{"compound": "Ni4GaP", "space_group": "Pmc21", "system": "(010) surface", "method": "RPA, on RPBE's structures", "E_ads(H) from the RPA [eV]": -0.41, "E_ads^RPA(CO) [eV]": -1.34, "atomic hydrogen adsorption energy minus CO adsorption energy within the random-phase approximation (RPA) [eV]": 0.93}
{"compound": "L10 PdZn", "space_group": "P4/mmm", "system": "(101) surface, sites: 1", "method": "RPA, on RPBE's structures", "E_ads(H) from the RPA [eV]": -0.20}
{"compound": "Ta4Rh3", "space_group": "P6/mmm", "system": "(11-21) surface", "method": "RPA, on RPBE's structures", "E_ads(H) from the RPA [eV]": -0.92}
{"compound": "tetragonal Ru2GaAlGe", "space_group": "I4_1/amd", "system": "(001) face, sites: 2", "method": "RPA, on RPBE's structures", "E_ads(H) from the RPA [eV]": -0.33, "E_ads^RPA(CO) [eV]": -0.07, "atomic hydrogen adsorption energy minus CO adsorption energy within the random-phase approximation (RPA) [eV]": -0.26}
{"compound": "Zr4CN3", "space_group": "Pm-3m", "system": "(100) surface, sites: 1", "method": "RPA, on RPBE's structures", "E_ads(H) from the RPA [eV]": -0.11}
{"compound": "tetragonal SrPd2Si2", "space_group": "I4/mmm", "system": "(112) face, sites: 2", "method": "RPA, on RPBE's structures", "E_ads(H) from the RPA [eV]": -0.53, "E_ads^RPA(CO) [eV]": -0.27, "atomic hydrogen adsorption energy minus CO adsorption energy within the random-phase approximation (RPA) [eV]": -0.27}
{"compound": "wurtzite-derived Mg2PN3", "system": "(100) face, sites: 1", "method": "the study of adsorption in the RPA (on RPBE's orbitals and r2SCAN's structures)", "E_ads(H) from the RPA [eV]": 0.78}
{"compound": "rhombohedral Pt4Bi3Sb5", "space_group": "R3", "system": "(10-11) face, sites: 1", "method": "RPA, on RPBE's structures", "E_ads(H) from the RPA [eV]": 0.01}
{"compound": "Heusler Pd2HfAl", "space_group": "Fm-3m", "system": "(110) face, sites: 1", "method": "RPA, on RPBE's structures", "E_ads(H) from the RPA [eV]": -0.42}
{"compound": "hexagonal ZrNbRh6", "space_group": "P6_3/mmc", "system": "(0001) face", "method": "RPA, on RPBE's structures", "E_ads(H) from the RPA [eV]": -0.83}
{"compound": "monoclinic PdGeSb", "space_group": "P2_1/c", "system": "(100) face, sites: 2", "method": "RPA, on RPBE's structures", "E_ads(H) from the RPA [eV]": 0.15, "E_ads^RPA(CO) [eV]": -0.40, "atomic hydrogen adsorption energy minus CO adsorption energy within the random-phase approximation (RPA) [eV]": 0.56}
{"compound": "tetragonal CoRuAlSi", "space_group": "P4/nmm", "system": "(100) face, sites: 1", "method": "RPA, on RPBE's structures", "E_ads(H) from the RPA [eV]": -0.49}